Formula  Space group  Theory  Bulk modulus B [GPa]
Ga2AlN3  P3m1  DFT-PBEsol  193
ordered Hf0.5Ti0.5C  P4/mmm  DFT-PBEsol  255
Ag2CuTi  P3m1  DFT-PBEsol  125
IrCu  P4/mmm  DFT-PBEsol  262